First-principles data

beta-La2WO6, La-on-W antisite defect, Wyck. 4a, frac. coords. 0.04 0.38 0.13 / r2SCAN with HSE06 band edges (remark: further charges may be stable) / (2+/3+) thermodynamic transition level above the valence band edge: 1.25 eV / (2+/3+) thermodynamic transition level below the conduction band edge: 3.50 eV / (+/2+) thermodynamic transition level above the valence band edge: 1.45 eV / (+/2+) thermodynamic transition level below the conduction band edge: 3.29 eV / (-/+) thermodynamic transition level above the valence band edge: 1.66 eV / (-/+) thermodynamic transition level below the conduction band edge: 3.09 eV
ordered Sc0.125Al0.875N in Cm, No. 8, vacancy on the N sublattice, Wyck. 2a, frac. coords. 0.76 0 0.65 / r2SCAN with HSE06 band edges (remark: further charges may be stable) / photoluminescence linewidth at 300 K for recombination of a valence-band hole with the defect in charge state 0: 0.55 eV
Pb0.121Cd0.879Te in F-43m, No. 216, random solid solution / r2SCAN+rVV10 (remark: The cell didn't keep the structure that is given, since its atoms moved up to 1.0 Å from their sites and it was strained by 4%, so its values are those of a distorted form) / average Cd–Te bond length: 2.83 Å / average Pb–Te bond length: 3.10 Å
Y4MnOSe6 in P63mc, neutral Y vacancy, site 2b at 1/3 2/3 0, Y-rich / r²SCAN / E_form: 6.6 eV
Li2PdSb(100) surface in F-43m, No. 216, outermost layer LiPd, subsurface LiSb and, on the other side, outermost layer LiSb, subsurface LiPd / r²SCAN / average surface energy: 0.90 J/m² / azimuthally averaged mean surface stress (tensile > 0): 0.7 N/m
AgInTeSe(11-1) surface in Cc, No. 9, outermost layer Ag, subsurface Se and Ag, from the bulk band edges / HSE / CBM depth below vacuum: 4.6 eV
SrAg4Sb2 in R-3m, No. 166, neutral vacancy on the Sb sublattice, under antimony-rich conditions / r²SCAN (remark: ends as Ag on Sb's site beside a vacancy of Ag) / E_form: 1.5 eV
Li5La5Si4N12 in P-4b2, Li vacancy, site 8i at 0.12 0.29 0.14 / r2SCAN with HSE06 band edges (remark: further charges may be stable) / unpaired-electron count n_unp at a net charge of 0: 1 / unpaired-electron count n_unp at a net charge of -1: 0.00